monoclinic LuGa2AlO6 (#8) by SevenNet-l3i5 (machine-learned potential) → lowest optical phonon at the zone centre (negative if imaginary) 76.33 cm⁻¹